Calculated properties

When interstitial H in amorphous In-W oxide (In:W = 5:1) (165-atom sample no. 3, Fermi level at the conduction band minimum, against ½H2) is calculated with HSE06 (remark: a learned potential made the glass; the activation energy is too high, to judge by measurements on In-Ga-Zn oxides), the sum of the lowest formation energy and the long-range migration barrier, charge +1 is 0.48 eV. When interstitial H in amorphous In-Al-Zn oxide (In:Al:Zn = 3:1:2) (mean over samples, Fermi level at the conduction band minimum, against ½H2) is calculated with HSE06 (remark: a learned potential made the glass; the activation energy is too high, to judge by measurements on In-Ga-Zn oxides), the sum of the lowest formation energy and the long-range migration barrier, charge +1 is 0.23 eV. We ran r2SCAN on interstitial hydrogen in amorphous gallium zinc oxide (Ga:Zn = 1:1) (structure 4, 162 atoms per cell, EF = EC, μ = ½E(H2)) (remark: a learned potential made the glass; the activation energy is too high, to judge by measurements) and found that its sum of the lowest formation energy and the long-range migration barrier, charge +1 is 0.50 eV. We ran r2SCAN on interstitial H in amorphous In-Ga oxide (In:Ga = 1:2) (180-atom sample no. 7, Fermi level at the conduction band minimum, against ½H2) (remark: a learned potential made the glass; the activation energy is too high, to judge by measurements) and found that its sum of the lowest formation energy and the long-range migration barrier, charge +1 is 0.23 eV. We ran HISS on interstitial H in amorphous In-Hf-Zn oxide (In:Hf:Zn = 3:1:2) (mean over samples, Fermi level at the conduction band minimum, against ½H2) (remark: a learned potential made the glass; the activation energy is too high, to judge by measurements on In-Ga-Zn oxides) and found that its sum of the lowest formation energy and the long-range migration barrier, charge +1 is 0.77 eV. We ran HISS on H_i defect in amorphous In-Ga-Mg oxide, cation ratio In:Ga:Mg = 1:1:1 (structure 4, 154 atoms per cell, EF = EC, μ = ½E(H2)) (remark: a learned potential made the glass; the activation energy is too high, to judge by measurements on In-Ga-Zn oxides) and found that its sum of the lowest formation energy and the long-range migration barrier, charge +1 is 0.90 eV. When interstitial hydrogen in amorphous indium germanium oxide (In:Ge = 5:1) (structure 6, 155 atoms per cell, EF = EC, μ = ½E(H2)) is calculated with HSE06 (relaxed in HSE06) (remark: a learned potential made the glass; the activation energy is too high, to judge by measurements on In-Ga-Zn oxides), the sum of the lowest formation energy and the long-range migration barrier, charge +1 is -0.18 eV. We ran HSE06 on H_i defect in amorphous In-Sn-Zn oxide, cation ratio In:Sn:Zn = 4:1:1 (structure 1, 150 atoms per cell, EF = EC, μ = ½E(H2)) (remark: a learned potential made the glass; the activation energy is too high, to judge by measurements on In-Ga-Zn oxides) and found that its sum of the lowest formation energy and the long-range migration barrier, charge +1 is -0.15 eV. We ran DD-PBE0 on interstitial H in amorphous In-Ga-Zn oxide (In:Ga:Zn = 5:1:3) (mean over samples, Fermi level at the conduction band minimum, against ½H2) (remark: a learned potential made the glass; the activation energy is too high, to judge by measurements) and found that its sum of the lowest formation energy and the long-range migration barrier, charge +1 is 0.25 eV.